compound	symmetry	system	functional	remark	result
amorphous-phase InGaZnO4	-	O atom (bonded to 2 In, 1 Ga and 1 Zn; to 2 In and 1 Zn without the defect; 3.41 Å from the defect) at interstitial H (charge +1; as a hydroxyl; nearest metals Ga at 2.3 Å, Zn at 2.6 Å, In at 2.8 Å, In at 2.9 Å and In at 3.0 Å)	HSE06 on r2SCAN geometries	such values missed their lab check; a learned potential made the glass; includes a lasting rearrangement of the glass	nuclear quadrupole coupling constant C_Q of ¹⁷O 2.42 MHz
a free-standing (001) film of 6 cation layers cut from monoclinic (P21/c) HfO2	-	in-plane lattice relaxed, with areas as cut, bare	HSE06 on r2SCAN+rVV10 geometries	this method missed its lab check; the k-mesh can miss a band edge	IE from the bulk valence band edge (two-face mean) 8.79 eV
α-quartz SiO2	#154	Os_Si center, total magnetic moment 3 μB for q = -1 and 2 μB for q = -2, metastable configuration at q = -2	HISS	this method missed its lab check	(−1/−2) CTL above the VBM 8.20 eV; (−1/−2) CTL below the CBM 0.77 eV
gaseous SbF3	-	name: antimony trifluoride	ωB97X-D3(BJ)	-	Sb–F distance (center to ligand) 1.888 Å; F–Sb–F valence angle 95 deg
pristine ruthenium (0001) substrate	-	C atom (in C4H9S; bonded to 3 H and C) of reacted BuSH (split into C4H9S (on Ru) and H (on Ru)), surface coverage 0.99 nm⁻²	PBEsol ΔSCF on r2SCAN+rVV10 geometries	not checked against measurements; other products may be lower	core-level C 1s binding-energy shift (relative to C bonded to 3 H and C in gaseous BuSH, after adding the adsorbate-free surface's work function) -1.04 eV
one Ge atom in Mo(111) (substitutional site, top surface layer)	-	-	r2SCAN+rVV10 on rescaled rev-vdW-DF2 geometries	the same calculation in rev-vdW-DF2 missed its lab check on pure metals	substitution energy of Ge for Mo relative to bulk Ge and bulk Mo -1.84 eV; segregation energy E_seg with respect to the same type of site at a depth of 5.2 Å (negative if this site is favoured) -2.23 eV
W	Im-3m	jump of one solute Cr atom into a neighboring W vacancy, 2.74 Å jump with fractional vector 0.5, 0.5, 0.5	PBEsol + a wind-force scattering model	the same calculation in r2SCAN missed its lab check; the functionals differ widely; its sign is often wrong in transition metals	electron-wind coefficient K = Z*_wind ρ for current along the jump (negative for a push along the electron flow) -127 micro-ohm cm
beta-Si3N4	P63/m	interstitial Ti	r2SCAN with HSE06 band edges	a lower state may be missing	no-phonon line energy for electron trapping by the defect in charge state +2 3.08 eV; reorganization energy for electron capture by the q = +2 defect 0.46 eV; average phonon energy ⟨ħω⟩ for electron trapping at a defect of charge +2 91 meV; lower-bound Huang-Rhys factor for capture of an electron by the defect with charge +2 5.1; classical barrier for nonradiative electron capture in the +2 charge state 3.71 eV; FWHM at 300 K of the luminescence from electron capture by a centre of charge +2 0.50 eV